DFT results

- amorphous InGaZnO4, O atom (neighbours Ga at 1.82 Å (which has 4 O), Zn at 1.98 Å (4 O), In at 2.10 Å (5 O)), defect-free, quenched sample 6, 1 eV broadening, energy scale calibrated to ZnO's measured peak: r2SCAN with half a core hole (remark: such values missed their lab check; a learned potential made the glass) O K-edge onset energy (σ = 0.25 Mb) 532.01 eV, O K-edge XAS centroid (528–548 eV) 538.80 eV, energy of the 1st of 3 peaks in the oxygen K-edge X-ray absorption spectrum 535.2 eV, energy of the 2nd of 3 maxima in the oxygen K-edge X-ray absorption spectrum 537.3 eV, O K-edge XAS peak energy E<sub>peak</sub> (3rd of 3) 539.5 eV
- gaseous BiMe2(OEt): PBE0-D3(BJ) permanent dipole moment 1.97 D, highest occupied molecular orbital (HOMO) energy -7.01 eV, calculated HOMO–LUMO gap 6.38 eV, ZPE 370.1 kJ/mol, S° at T = 298 K 432 J/(mol K), ω of the strongest IR band (harmonic) 1140 cm^-1
- aluminum nitride, point defect As<sub>Al</sub>, charge -2, As relaxed off the site, no free-carrier scattering, 1e20 defects/cm³: PBEsol (partly with r2SCAN force constants) + T-matrix and Boltzmann transport (remark: the same calculation in r2SCAN missed its lab check on dopants that give free carriers; the defect's scattering is probably a little low; from a small supercell, whose images affect the defect strongly) lattice thermal conductivity perpendicular to the c axis at 300 K 80.8 W/(m·K), lattice thermal conductivity along the c axis at 300 K 85.3 W/(m·K)
- a-SiO<sub>2</sub> (4.1 OH/nm²), reaction OH* + OctPO3H2 → C8H18O3P* + H2O (OctPO3H2 = octylphosphonic acid), 2.90 nm² cell: rev-vdW-DF2//r2SCAN+rVV10 (remark: not checked against measurements; one patch of a glass that a learned potential made; the slab has a lower form) reaction energy before product desorption, relative to the separated reactants -1.23 eV, ΔE<sub>rxn</sub> (separated reactants → separated products) -1.11 eV, ΔE<sub>des</sub> (gaseous product) 0.12 eV
- glassy HfF<sub>4</sub>, reaction Hf* + 4 F* + HCl(g) → Hf vacancy + HfF3Cl(g) + HF(g) at a top Hf atom (originally bonded to 6 F), 1.39 nm² cell: ωB97M-V//r2SCAN+rVV10 (remark: r2SCAN+rVV10 missed its lab check on which materials etch; one site of one small amorphous model) overall reaction energy per removed atom 3.23 eV
- Ru interstitial in a-Ru<sub>50</sub>Ta<sub>50</sub>, relaxed from the largest voids, mean over sites: DFT (r2SCAN) (remark: not checked against measurements; a learned potential made the glass) insertion energy relative to bulk Ru 0.32 eV, solution energy at the easiest hop's saddle against bulk Ru 1.42 eV
- MoSi2 (I4/mmm), C11b structure, under a constant hydrostatic pressure of 8 GPa, in tension along [001], other stresses relaxed, stress and strain counted from the hydrostatic state: DFT (r2SCAN) minimum eigenvalue of the acoustic tensor at 10% tensile strain 105.6 GPa
- a-Ta<sub>2</sub>O<sub>5</sub> (4.7 OH/nm²), reaction O-H* + MoO2Cl2 → O-MoO2Cl* + HCl at a full inhibitor layer of trimethoxy(propyl)silane (bound by Si(nPr)(OMe)3 + H* → SiC5H13O2* + CH4O; 1.6 per nm²), 1.27 nm² cell: ωB97M-V//r2SCAN+rVV10 (remark: not checked against measurements; one patch of a glass that a learned potential made; the slab has a lower form) E<sub>TS</sub> − E(separated reactants) -0.27 eV, activation barrier from the adsorbed state 0.67 eV, shift of the transition-state energy by the inhibitor, inhibited less uninhibited surface, each at its best site 0.85 eV, reaction energy before product desorption, relative to the separated reactants -0.75 eV, ΔE<sub>rxn</sub> (separated reactants → separated products) -0.34 eV
- YPdIn (P-62m, hexagonal), r2SCAN structure: r2SCAN + SOC + Boltzmann transport with a constant mean free path (remark: the same calculation in r2SCAN missed its lab check; may not be converged; so anisotropic that a polycrystal's value can lie far from the mean) weak-field ordinary Hall coefficient at 295 K with the magnetic field along the a axis 0.323 ×10⁻¹⁰ m³/C, normal Hall coefficient at 295 K in a weak magnetic field parallel to c (negative for n-type conduction) 7.38 ×10⁻¹⁰ m³/C, ordinary R<sub>H</sub> at 295 K (low-field limit, directional average, negative if electron-like) 2.68 ×10⁻¹⁰ m³/C
- Rh(111) (clean surface), C atom (bonded to H and 2 C, and to Rh of the surface; one of 5 alike) of intact adsorbed aniline, coverage 1.01 per nm²: r2SCAN ΔSCF on r2SCAN+rVV10 geometries (remark: its lab check passed, but had no case like this) C 1s core-level binding energy (CLBE, Fermi-level reference, aligned to one measured peak) 284.34 eV
- GaAs (F-43m), C on As's site at the Ga core of the Lomer edge dislocation, Burgers vector 1/2⟨110⟩, line along ⟨110⟩, glide plane (001), core structure: 5/7 ring, one defect per 16.0 Å of line: HSE06 on r2SCAN geometries (remark: not checked against measurements; includes the potential of a charged line, which depends on the cell; the crystal between the cell's cores is strongly sheared) (+1/-1) transition level above the bulk valence band maximum for the defect at the dislocation core 0.57 eV
- zirconium-alloyed rutile TiO<sub>2</sub> containing 1 Zr in place of Ti per 8 formula units, (001) film at -2% biaxial strain, space group C2/m, the ideal rutile cell's axes a ≤ b: DFT (PBEsol) (remark: not checked against measurements) a 4.542 Å, b 4.542 Å, c-axis length 3.021 Å, V<sub>cell</sub>/Z 31.15 Å^3, maximum deviation of the cell angles from 90° 0.8 deg
- N on O's site in amorphous In-Ga-Zn oxide (In:Ga:Zn = 2:2:1), at an O site originally bonded to Ga at 1.86 Å, Ga at 1.92 Å, In at 2.17 Å, Fermi level at the conduction band minimum, against ½N2 and ½O2: DD-PBE0 (remark: a learned potential made the glass; not checked against measurements, and a related check on crystals missed; one site in one model) formation energy of the defect in the +1 charge state 6.27 eV, formation energy of the defect in the -1 charge state 3.21 eV
- iridium (Fm-3m, cubic), in shear on (111) along [-1-12], other stresses relaxed: DFT (r2SCAN) lowest vibrational frequency of a small supercell strained 10.5% in shear (rigid translations removed, imaginary shown as negative) 2.20 THz, lowest vibrational frequency of a small supercell strained 14% in shear (rigid translations removed, imaginary shown as negative) 1.42 THz
- TaCl4 adsorbed on Al-terminated Al3Ta(110): r2SCAN+rVV10//rev-vdW-DF2 (remark: the same calculation in rev-vdW-DF2 missed its lab check; the program warned about an electronic state) E<sub>ads</sub> (negative if bound) -3.39 eV, formation energy (reference species: Ta(s), HCl(g), H<sub>2</sub>(g)) -5.94 eV
- gas-phase dissociative electron attachment e⁻ + W(iPr)F5 → WF5⁻ + iPr: PBE0-D3(BJ)//ωB97X-D3(BJ) (remark: not checked against measurements) minimum energy thermochemically required for the reaction at 0 K -0.43 eV
- WSSe on WSe<sub>2</sub> (bilayer, AbA CbC, S-W-Se bottom to top), sites lettered from the bottom, anions in capitals, strained to a common lattice: rev-vdW-DF2 with spin-orbit coupling (remark: not checked against measurements) K-point valence band edge referenced to the upper vacuum level -4.428 eV, layer 1 character of the valence-band maximum (bottom layer = 1) 99 %, layer 2 character of the valence-band maximum (bottom layer = 1) 1 %, vacuum-aligned CBM at K (top-side vacuum reference) -3.740 eV, contribution of layer 1 from the bottom to the conduction band minimum 0.00 %, contribution of layer 2 from the bottom to the conduction band minimum 100 %
- one Sr atom on free-standing pristine monolayer h-BN, where it lands, in a periodic sheet of 72 atoms: r2SCAN+rVV10 highest occupied eigenvalue aligned to the electrostatic vacuum potential on the atom's side -3.45 eV, LUMO energy relative to the vacuum level on the atom's side -1.44 eV
- CH<sub>3</sub>O adlayer on the Mo/N-terminated β-Mo<sub>2</sub>N(001) surface, 1.08 nm² cell: r2SCAN+rVV10//rev-vdW-DF2 (remark: not checked against measurements) Ē_f per adsorbate (θ = 0.9 nm⁻², zero of energy: CH<sub>4</sub>(g), H<sub>2</sub>O(g), H<sub>2</sub>(g)) -0.09 eV, Ē_f per adsorbate (θ = 2.8 nm⁻², zero of energy: CH<sub>4</sub>(g), H<sub>2</sub>O(g), H<sub>2</sub>(g)) -0.05 eV, Ē_f per adsorbate (θ = 4.6 nm⁻², zero of energy: CH<sub>4</sub>(g), H<sub>2</sub>O(g), H<sub>2</sub>(g)) -0.06 eV, Ē_f per adsorbate (θ = 5.6 nm⁻², zero of energy: CH<sub>4</sub>(g), H<sub>2</sub>O(g), H<sub>2</sub>(g)) -0.07 eV, Ē_f per adsorbate (θ = 7.4 nm⁻², zero of energy: CH<sub>4</sub>(g), H<sub>2</sub>O(g), H<sub>2</sub>(g)) -0.08 eV, Ē_f per adsorbate (θ = 8.3 nm⁻², zero of energy: CH<sub>4</sub>(g), H<sub>2</sub>O(g), H<sub>2</sub>(g)) -0.04 eV
- gas-phase insertion TS for GeCl<sub>4</sub> + SiF<sub>2</sub> → GeCl<sub>3</sub>SiClF<sub>2</sub>, singlet path: ωB97X-D3(BJ) length of the breaking Ge–Cl bond 2.27 Å, MBO(Ge–Cl) for the breaking bond 0.72, d(Ge–Si) of the forming bond 2.61 Å, BO_Mayer(Ge–Si) of the forming bond 0.58, d(Si–Cl) of the forming bond 2.49 Å, BO_Mayer(Si–Cl) of the forming bond 0.51
- bare W(110), reaction [I]* + Hf(NMe2)4 → NMe2* + [I]Hf(NMe2)3 (Hf(NMe2)4 = tetrakis(dimethylamido)hafnium) at a full inhibitor layer of iodoethane (bound by EtI → C2H4* + I* + ½ H2; 2.7 per nm²), 1.48 nm² cell: rev-vdW-DF2//r2SCAN+rVV10 (remark: not checked against measurements; the separated products may be too high) ΔE<sub>rxn</sub> (separated reactants → separated products) 0.72 eV
- gallium nitride, V<sub>Ga</sub>–H<sub>i</sub> center, net spin 2 μB at charge 0 and 1 μB at charge -1: HISS + one-dimensional multiphonon theory with HSE06 coupling (remark: the spin is unsure; from an extrapolated curve; other routes probably dominate; such values missed their lab check badly, and real capture can be far faster) direct non-radiative multiphonon capture cross-section for holes at 300 K, defect initially in charge state -1 1e-17 cm²
- bare Ru(0001) slab, reaction MoCl5 → MoCl4* + Cl* at a full inhibitor layer of aniline (bound by aniline → C6H6N* + ½ H2; 1.9 per nm²), less one molecule per cell,, 1.57 nm² cell: r2SCAN+rVV10 (remark: an unconfirmed saddle; other bonds change too) interatomic distance between the reacting molybdenum and chlorine atoms at the transition state 3.02 Å, interatomic distance between the reacting chlorine and ruthenium atoms at the transition state 2.35 Å
- InCl<sub>2</sub>⁺ + SiH<sub>3</sub>O dissociation channel of isolated InCl<sub>2</sub>(OSiH<sub>3</sub>)⁺: ωB97M-V//ωB97X-D3(BJ) (remark: not checked against measurements; the ion is at best metastable) ΔE of dissociation at 0 K 1.70 eV
- aqueous-phase F⁻ attack that cleaves the Si–N bond of the SiN_x model cluster SiF<sub>3</sub>-N(SiH<sub>3</sub>)<sub>2</sub>, 3 further explicit waters, etchant at 1 mol/L, associative path: LC-ωPBE-D3(BJ)/SMD//B3LYP-D4 (remark: this method missed its lab check; ωB97M-V's Si-N barriers are far below those from measured etch rates) free energy of activation ΔG<sub>act</sub> (25 °C, max. rise from reactants or any prior minimum) 54.9 kJ/mol, log₁₀(k<sub>TST</sub>/s⁻¹) per bond (25 °C, [etchant] = 1 M) 3.2
- h-BN (P63/mmc), C on B's site, at the measured lattice, charge +1, atom: C with 3 N at 1.37 Å, part of the defect: r2SCAN ΔSCF (remark: such values missed their lab check) C 1s binding energy minus that of carbon substituting for nitrogen in charge state -1 10.32 eV, initial-state contribution to the C 1s core-level shift relative to substitutional C on the N site in charge state -1 10.29 eV, final-state component of the C 1s CLS (vs. C_N with q = -1) 0.03 eV
- a-InGaO (In:Ga = 1:1), Ga atom (bonded to 4 O; 3.73 Å from the defect) at interstitial H (charge -1; as H on metal; nearest metals Ga at 1.6 Å, In at 1.8 Å, Ga at 3.3 Å, In at 3.3 Å and In at 3.5 Å): LAK on r2SCAN geometries (remark: such values missed their lab check; a learned potential made the glass; usually not the lowest form at this charge; includes a lasting rearrangement of the glass) ⁷¹Ga quadrupole coupling constant (C_Q) -13.3 MHz
- reactant complex of the gas-phase ligand exchange Al(CH3CH(CH3)O)(CH3)2 + AlCl3 → Al(CH3)2Cl + Al(CH3CH(CH3)O)Cl2, singlet: ωB97X-D3(BJ) r(Al–O) for the bond made in the reaction 3.75 Å, Mayer bond index of the Al-O bond that the reaction creates 0.00
- a-Si<sub>2</sub>N<sub>2</sub>O with NH<sub>2</sub>, OH and NH surface densities of 1.7, 3.4 and 3.4 nm⁻², reaction N-H* + PH2(tBu) → N-PH(tBu)* + H2 (PH2(tBu) = (tert-butyl)phosphine), 1.18 nm² cell, gas at 10 Pa: transition-state theory on r2SCAN+rVV10 (remark: this method missed its lab check on sticking probabilities; its edge-sharing tetrahedra may be unusually reactive; one patch of a glass that a learned potential made; the slab has a lower form; with estimated vibrations) log10 of the net rate per site in s⁻¹ at 150 °C, ignoring competing reactions -22.3, log10 of the net rate per site in s⁻¹ at 250 °C, ignoring competing reactions -18.2, log10 of the net rate per site in s⁻¹ at 350 °C, ignoring competing reactions -15.3, log10 of the net rate per site in s⁻¹ at 450 °C, ignoring competing reactions -13.3
- the gas-phase reaction MgI2 + NH3 → MgI(NH2) + HI: ωB97M(2)//PBE0-D3(BJ) (remark: not checked against measurements) 298 K reaction enthalpy 137.9 kJ/mol
- gas-phase dissociative electron attachment e⁻ + Nb(NtBu)H2 → Nb(NtBu)H + H⁻: ωB97M-V//ωB97X-D3(BJ) (remark: not checked against measurements) minimum energy thermochemically required for the reaction at 0 K 2.25 eV
- *MoO<sub>2</sub>Br<sub>2</sub> → *MoOBr<sub>2</sub> + *O on Mo<sub>3</sub>Si(110) (Si-terminated): harmonic transition-state theory on r2SCAN+rVV10//rev-vdW-DF2 (remark: the same calculation in rev-vdW-DF2 missed its lab check on barriers; it probably has a faster way to split) log10 of the forward rate coefficient in s⁻¹ at 200 °C 4.7, log10 of the forward rate coefficient in s⁻¹ at 300 °C 6.2, log10 of the forward rate coefficient in s⁻¹ at 400 °C 7.3, log10(k<sub>rev</sub>/s⁻¹) at 300 °C, per site at unit coverages 7.0, log10 γ at 300 °C, γ = reaction probability per gas-surface collision 0.0